Calculated properties

* Ru$_{2}$IrCo$_{3}$Ni$_{2}$ in Pmmm, no. 47, under biaxial strain of +1.5% in the (001) plane, other dimensions fixed: LDA density of states within about 0.2 eV of the Fermi level 1.382 states/eV per atom, spin polarisation near the Fermi level -12.26 %, largest spin moment on one atom 1.444 μB
* C$_{4}$H$_{4}$GaI$_{3}$N$_{2}$ in P$\bar{1}$, no. 2, -1.6% (001) biaxial strain: rVV10 computed smallest direct gap 2.072 eV